Computed values

Compound  Symmetry  Theory  Remark  net spin moment [μB per atom]
monoclinic Ca3 P4 Zn2  C2/m, monoclinic  r2SCAN  -  0.00
tetragonal Cr2 O6 Te1  P42/mnm, tetragonal  r2SCAN+rVV10  -  0.00
BaPtGa  P213  r2SCAN  -  0.00
orthorhombic Ga1 La1 Te2  Cmcm, orthorhombic  r2SCAN  -  0.00
Rb2KRhCl6  P-3m1  HSEsol  -  0.00
orthorhombic Ca2 Pt2 Sn3  Cmcm, orthorhombic  r2SCAN+rVV10  -  0.00
BiScO4  I41md  HSE06  -  0.00
tetragonal Cu2 O2 Sr1  I41/amd, tetragonal  r2SCAN  -  0.00
tetragonal Fe1 Sb2 Ti4  I4/mcm, tetragonal  r2SCAN  -  0.00
orthorhombic Fe1 Ga1 Mn1  Pnma, orthorhombic  r2SCAN  -  1.92
monoclinic Ca5 Mn1 O6  C2/m, monoclinic  r2SCAN  -  0.00
orthorhombic Hf(CN2)2 (hafnium carbodiimide)  Pbcn, orthorhombic  r2SCANh  -  0.00
orthorhombic Hf1 N2 Ta1  Pbcm, orthorhombic  OFR2  -  0.00
triclinic Ga1 Ir6 O36 Y17  P1, triclinic  r2SCANh  -  0.00
orthorhombic Al4 Co1 Mg1  Pmma, orthorhombic  r2SCAN  -  0.00
orthorhombic Ca7 Mg24 Ni1 O32  Fmmm, orthorhombic  r2SCAN0  the magnetic order is undecided  0.03
orthorhombic Ag4 Al1 Ca1  Cmmm, orthorhombic  r2SCAN  -  0.00
triclinic Bi8 O48 Si1 Sr16 Y7  P1, triclinic  r2SCANh  the magnetic order is undecided  0.01
tetragonal CoGa2S4 (cobalt thiogallate)  I-4, tetragonal  r2SCAN+rVV10  -  0.00
tetragonal Ge1 Te4 Zn2  I-4, tetragonal  HSE06+D3  -  0.00
rhombohedral Rb1 Se2 Ti1  R-3m, rhombohedral  r2SCAN+rVV10  the magnetic order is undecided  0.00
triclinic Ag40 Au15 Hg1  P1, triclinic  r2SCAN  -  0.00
Pb27Ti2MoO33  P1  r2SCAN+rVV10  the magnetic order is undecided  0.02
monoclinic Bi11 Cr1 F36  C2, monoclinic  r2SCAN0  the magnetic order is undecided  0.06